DFT results

* monoclinic hafnium oxide, complex of a Sn-on-Hf substitution and an Y-on-Hf substitution, charge 0, spin 1/2, about C1 symmetry, nucleus: Hf with 7 O at 2.00 to 2.32 Å, 2.16 Å from the atom with the most spin: DD-PBE0 on HSE06 geometries (remark: the isotropic part lacks core polarization) ¹⁷⁷Hf Fermi contact hyperfine interaction -23.6 MHz, ¹⁷⁷Hf anisotropic hyperfine parameter b (A∥ = a + 2b) 1.04 MHz